According to r2SCAN+D3(BJ)-ATM, C2Mo3N2Nb (space group P-6m2, hexagonal) has a DOS within ~0.4 eV of E_F of 0.250 states/eV per atom.

At the PET-OMat-S (machine-learned potential) level, the strontium cobalt nitride SrCoN2 (space group Cmce, orthorhombic) shows a polycrystalline shear modulus in the Voigt-Reuss-Hill approximation of 25.09 GPa, a Young's modulus E in the Hill approximation of 68.66 GPa, a frequency of the highest optical mode at Γ in the computed cell of 803.4 cm^-1, a Poisson's ratio (Voigt–Reuss–Hill average) of 0.368, a longitudinal wave velocity of the polycrystalline aggregate of 4.846 km/s and a transverse wave speed c_T in a polycrystalline solid of 2.211 km/s.

According to PET-OMAD-S (machine-learned potential), germanium replacing antimony (Ge_Sb) (site 2 of 4) in Al2GaPSb2 (space group P1, triclinic) (substitution level 1/8) has a substitution energy of 0.6 eV.

At the DFT-PBEsol level, chromium replacing silicon (Cr_Si) (site 1 of 2) in beta-diplatinum silicide (16.7% Cr doping) shows a length of lattice vector a of 6.607 Å, a length of lattice vector c of 3.444 Å, a doped-site bond distance d_avg, averaged over the 9 nearest neighbours of 2.535 Å and a volume change per atom of 0.746 %.

At the BEEF-vdW level, a neutral Al-on-Ni antisite in NbMoNi2Al4 (space group P-4m2) (32-atom cell, from the pure elements) (remark: doubtful: it includes the strain energy of another functional's geometry) shows a defect formation enthalpy ΔH_f of -0.5 eV.

According to DFT-r2SCAN, GePdS (space group Pca2_1, orthorhombic) has a length of lattice vector a of 5.909 Å, a lattice constant b of 5.968 Å and a length of lattice vector c of 5.872 Å.

According to PET-OMAD-S (machine-learned potential), a neutral carbon interstitial (C_i) in Rh-Pd compound RhPd3 (space group Pm-3m, cubic) (Pd-rich environment, 32 atoms per supercell) has a defect formation enthalpy ΔH_f of 0.4 eV.

According to DFT-r2SCAN, Au substituting for Cu in CuO (space group P42/mmc) (1 in 16) has a length of lattice vector a of 2.921 Å, a length of lattice vector c of 5.145 Å, a doped-site bond distance d_avg, averaged over the 4 nearest neighbours of 2.064 Å and a volume change per atom of 2.243 %.

At the DFT-r2SCAN level, the (010) surface plane of Pd-Ni-Au-Sn compound PdNiAu2Sn6 (space group P2_1/c, monoclinic) (film thickness 9.6 Å) shows an E_vac − E_F of 4.3 eV.

At the DFT-HSE06 level, a (010) film of BeZnTe2 (about 8 Å thick ({11-20} on the underlying hexagonal axes)) shows a computed energy gap of 3.1 eV.

At the DFT (LDA) level, a neutral indium antisite on the aluminum site (In_Al) (next to 11 Al and 1 In) in In-Al compound InAl8 (space group I4/mmm, tetragonal) (Al-rich environment, 27 atoms per supercell) (remark: doubtful: it includes the strain energy of another functional's geometry) shows a defect formation enthalpy ΔH_f of -0.1 eV.

At the DFT-r2SCAN level, the cesium fluoride CsF2 (space group I4/mmm, tetragonal) shows a DOS within ~0.2 eV of E_F of 0.595 states/eV per atom and an average Fermi velocity of 3.923 10⁵ m/s.